formula	functional	Ti-C bond length to the leaving ligand in the reactant [Å]	sum of Wiberg-Mayer bond orders to the leaving ligand	relaxed bond stiffness (inverse compliance) of the bond being cleaved [N/m]	Bader charge of the leaving ligand in the reactant [e]	unrelaxed electronic dissociation energy [kJ mol⁻¹]
the gas-phase reaction Ti(vinyl)4 → Ti(vinyl)3 + vinyl	PBE0-D3(BJ)	2.070	0.85	190	-0.51	313